crystal	symmetry	case	functional	remark	result	expt.
MgSc$_{3}$Ir$_{2}$	P4/mmm	point defect Cd$_{Mg}$, site fraction 1/4	LDA	doubtful: it includes the strain energy of another functional's geometry	substitution energy -0.58 eV	-
ThCr2Si2-type TbFe2Ge2	I4/mmm	-	PBEsol	-	lattice parameter a 3.958 Å; lattice parameter c 9.833 Å; calculated density 8.965 g cm⁻³; mean distance to the closest neighbouring atom 2.459 Å; minimum nearest-neighbour distance 2.304 Å	a = 3.976, c = 10.479 Å (ThCr2Si2 type, powder, X-ray diffraction)
2H-MoSSe	-	-	r²SCAN+D3(BJ)	-	average electron effective mass 0.59 m0	-
2H-WTe$_{2}$	-	point defect Ti$_{W}$, 5.56% Ti substitution	PBE0	-	largest on-site spin moment 0.253 μ_B	-